Calculated properties

When a neutral N monovacancy in AlBNP (P3m1, no. 156) (36-atom supercell, -1% in-plane biaxial strain, (0001)-oriented in the ordered crystal's frame) is calculated with HSE03, the computed ε(lowest unoccupied) − ε(highest occupied) is 0.000 eV.

When a Sb-on-Sn substitution (site 3 of 4) in Sn$_{2}$SSe$_{3}$ (P2/m, no. 10) (25% Sb-doped) is calculated with r²SCAN+D3(BJ), the computed ε(lowest unoccupied) − ε(highest occupied) is 0.000 eV.